HSE06 hybrid DFT run on monoclinic hafnium oxide, vacant O site paired with a Sc dopant on a Hf site, oxygen site having 3 hafnium neighbours, mean distance 2.08 Å, excess of spin-up over spin-down worth 1 μB at charge 0 and 0 μB at charge -1, charge -1 relaxed to a metastable form (remark: the host also self-traps holes; such energies were too low in their lab check) finished: vertical luminescence energy for valence-band hole capture, initial defect charge -1 = 3.59 eV, optical ionization energy (vertical) for hole detrapping from charge 0 = 5.53 eV